DFT results

VS (space group Cmcm, no. 63) / DFT-r2SCAN / calculated energy band gap 1.12 eV
Li2CdGeSe4 (space group I-4) / HSEsol / calculated energy band gap 2.82 eV; vs observed: Li2CdGeSe4 (orthorhombic): band gap 2.5 eV
Th2NbVN6 (space group R3, no. 146) / DD-r2SCANH with spin-orbit coupling / calculated energy band gap 2.04 eV
Na2Nb3Tc3Te6 (space group P-6, no. 174) / DFT-HSE06 / calculated energy band gap 0.85 eV
NaMnF5 (space group C2/m, no. 12) / r2SCAN+U / calculated energy band gap 2.22 eV
CaSc2S4 (space group Pnma) / DFT-r2SCAN / calculated energy band gap 1.65 eV
NaCuS (space group P6_3/mmc, no. 194) / DFT-HSE06 / calculated energy band gap 1.48 eV
Bi3IrBr2 (space group Cmcm, no. 63) / DFT-PBE / calculated energy band gap 0.00 eV
Lu3Pt4 (space group R-3, no. 148) / DFT-r2SCAN / calculated energy band gap 0.00 eV
LiVS2 (space group R-3m) / DFT-HSE06 / calculated energy band gap 1.57 eV
LaRuI (space group P-3m1, no. 164) / vdW-DF-cx / calculated energy band gap 0.00 eV
KAgHgS2 (space group I-4m2, no. 119) / DFT-HSE06 / calculated energy band gap 1.12 eV
Zn2MnCr3O8 (space group C2, no. 5) / DFT-r2SCAN / calculated energy band gap 1.07 eV
(NH4)2Se4 (space group C2, no. 5) / DD-RSH-CAM with spin-orbit coupling / calculated energy band gap 2.82 eV
Li2AlCrO4 (space group R-3m, no. 166) / DFT-HSE06 / calculated energy band gap 5.17 eV
MnCl3 (space group C2/m) / r2SCAN+U / calculated energy band gap 1.11 eV
Ni3CoO4 (space group R-3m, no. 166) / DFT-HSE06 / calculated energy band gap 3.84 eV
Li2CaHfO4 (space group P2/c, no. 13) / DFT-HSE06 / calculated energy band gap 6.43 eV
LiTlO (space group R-3m, no. 166) / DFT-HSE06 / calculated energy band gap 1.93 eV
MnBr (space group P2_1/m, no. 11) / r2SCAN+U+rVV10 / calculated energy band gap 2.03 eV
LiAl2BrCl6 (space group Cc, no. 9) / r2SCAN+rVV10 / calculated energy band gap 5.84 eV
Mg2NiO3 (space group P3_112, no. 151) / r2SCAN+U / calculated energy band gap 4.18 eV
As2TeSe2 (space group Cm) / DFT-HSE06 / calculated energy band gap 1.07 eV; vs observed: As2TeSe2 (amorphous): optical gap 1.0 eV (298 K, glass; edge at 15% transmission, 0.178 cm thick (absorption about 8 cm-1), optical transmission)
Y2FeBr2 (space group R-3m), no spin / r2SCAN+rVV10 / calculated energy band gap 0.00 eV
cubic perovskite RbTaO3 / DFT-r2SCAN / calculated energy band gap 2.50 eV
GeS2Br6F6 (space group P-3, no. 147) / HSE06+D3 / calculated energy band gap 3.54 eV
CsAgTe (space group I4/mmm, no. 139) / DFT-HSE06 / calculated energy band gap 2.21 eV
BaGa2Se4 (space group I422, no. 97) / DFT-HSE06 / calculated energy band gap 2.84 eV
FrAlHBr3 (space group Pnma, no. 62) / HSE06+D3 / calculated energy band gap 6.31 eV
KCuO (space group I4/mmm) / DD-r2SCANH with spin-orbit coupling / calculated energy band gap 3.85 eV
AgFe2OF5 (space group Imm2) / DFT-HSE06 / calculated energy band gap 3.62 eV
YCoC2 (space group Amm2, no. 38) / DFT-PBE / calculated energy band gap 0.00 eV